First-principles data

r²SCAN on HSE06 geometries predicts that C on Ge's site next to a vacancy of Ge in diamond-cubic Ge (space group Fd-3m) (at the measured lattice, charge -3, spin 1/2, about Cs symmetry, nucleus: Ge with 4 Ge at 2.45 to 2.49 Å, 3.54 Å from the atom with the most spin, mean of 2 alike) (remark: the isotropic part lacks core polarization) has a ⁷³Ge Fermi contact hyperfine interaction of -15.4 MHz and a ⁷³Ge anisotropic hf coupling A_aniso (A∥ = A_iso + 2A_aniso) of -2.75 MHz.